Computed values

Q: What does HSE06 hybrid DFT give for Ba2SnO3 (P21/c)?
A: The calculated VBM–CBM gap is 3.10 eV.

Q: What does r2SCAN meta-GGA give for Tl$_{2}$MoO$_{6}$ (Aea2, orthorhombic)?
A: The calculated VBM–CBM gap is 0.60 eV.

Q: What does HSE06+D3 give for Dy$_{2}$Mg$_{2}$NiCuBi$_{4}$ (Pmm2, orthorhombic) (remark: 4f levels left out)?
A: The calculated VBM–CBM gap is 0.00 eV.

Task: estimate the HSE06 hybrid DFT result for AgAlMgO4Zn (#7).
Answer: calculated VBM–CBM gap 2.59 eV

Q: What does HSE06 hybrid DFT give for BeGa2SiAs4 (I-4)?
A: The calculated VBM–CBM gap is 1.68 eV.

Task: estimate the HSE06 hybrid DFT result for AlGaSi2Se2 (R-3m, No. 166).
Answer: calculated VBM–CBM gap 1.74 eV

Task: estimate the HSE06 hybrid DFT result for Ba$_{2}$Sr$_{3}$Sb$_{3}$ (P6$_{3}$/mcm, hexagonal).
Answer: calculated VBM–CBM gap 0.00 eV

Task: estimate the DD-r2SCANH with spin-orbit coupling result for Li2Sr3Al2ON4 (P21/c).
Answer: calculated VBM–CBM gap 4.16 eV